Computed values

## HfTi3Al2C2 in P3m1
PET-OMat-S (machine-learned potential) results
formation energy: -0.71 eV/atom

## L12 Pt$_{3}$In
PBE results
formation energy: -0.34 eV/atom

## Al3PSb2 in Imm2
PET-OMAD-S (machine-learned potential) results
formation energy: -0.24 eV/atom

## NaAlGa in P4/nmm, No. 129
r2SCAN results
formation energy: -0.12 eV/atom

## D022 TiAl3 in I4/mmm
PET-OMAD-S (machine-learned potential) results
formation energy: -0.41 eV/atom
experimental value: formation enthalpy -146.4 kJ/mol (DO22, 298 K)

## RhCoNiAl$_{3}$ in P4mm, No. 99
PBEsol results
formation energy: -0.78 eV/atom

## AgCuIn2 in P-3m1
PBE results
formation energy: 0.04 eV/atom

## magnesium germanium nitride in R$\bar{3}$m, No. 166
SevenNet-l3i5 (machine-learned potential) results
formation energy: -0.37 eV/atom

## ZrTiGe in R3m, No. 160
PBE results
formation energy: -0.24 eV/atom

## AlWCN in P3m1
r2SCAN results
formation energy: -0.34 eV/atom

## HfZrTiN$_{3}$ in I4mm, No. 107
r2SCAN results
formation energy: -1.90 eV/atom

## chalcopyrite LiGaTe2 in I-42d
LDA results
formation energy: -0.59 eV/atom

## HfVGe$_{2}$ in P4/mmm, No. 123
SevenNet-0 (machine-learned potential) results
remark: not the ground state
formation energy: -0.18 eV/atom

## CsCl-type LuHg in Pm-3m
PBEsol results
formation energy: -0.54 eV/atom

## HfTaNbC$_{3}$ in I4mm, No. 107
PBEsol results
formation energy: -0.79 eV/atom

## Ir2B in Fm-3m
r2SCAN results
formation energy: 0.06 eV/atom

## K$_{4}$CdSb$_{2}$ in R$\bar{3}$m, No. 166
r2SCAN results
formation energy: -0.56 eV/atom

## TaNbSi in P3m1
r2SCAN results
formation energy: -0.05 eV/atom

## LiPt5 in P6/mmm
PBEsol results
formation energy: -0.06 eV/atom

## InBN$_{2}$ in P$\bar{4}$m2, No. 115
MS2 results
remark: doubtful: it includes the strain energy of another functional's geometry
formation energy: 0.01 eV/atom

## L12 ZrIr$_{3}$ in Pm$\bar{3}$m, No. 221
optB88-vdW results
formation energy: -0.77 eV/atom

## A15 Mo$_{3}$Ge
TPSS results
remark: doubtful: it includes the strain energy of another functional's geometry
formation energy: -0.19 eV/atom
experimental value: formation enthalpy -21 kJ/mol

## Ga$_{2}$AlSbAs$_{2}$ in I$\bar{4}$m2, No. 119
PBE results
formation energy: -0.31 eV/atom

## AuCu3-type ScIn$_{3}$
PBE results
formation energy: -0.31 eV/atom

## GaB$_{2}$N$_{2}$P in I$\bar{4}$m2, No. 119
LDA results
formation energy: -0.53 eV/atom

## cobalt arsenide in P6$_{3}$/mmc, No. 194
PBE results
remark: doubtful: it includes the strain energy of another functional's geometry
formation energy: -0.23 eV/atom
experimental value: CoAs (Pnma): formation enthalpy -40.6 kJ/mol (298.15 K)

## ScInN2 in I-42d
PET-OMat-S (machine-learned potential) results
formation energy: -0.81 eV/atom

## molybdenum diphosphide in P6/mmm, No. 191
rSCAN results
remark: doubtful: it includes the strain energy of another functional's geometry
formation energy: 0.54 eV/atom

## TaWGe in P3m1, No. 156
PBEsol results
formation energy: 0.26 eV/atom

## scheelite-type strontium molybdate in I4$_{1}$/a, No. 88
r2SCAN results
formation energy: -2.81 eV/atom
experimental value: formation enthalpy -370.3 kcal/mol (298 K)

## Pd$_{2}$CuIn in P$\bar{6}$m2, No. 187
r2SCAN results
formation energy: -0.16 eV/atom

## Co2ZrSi2 in I4/mmm
PBEsol results
formation energy: -0.89 eV/atom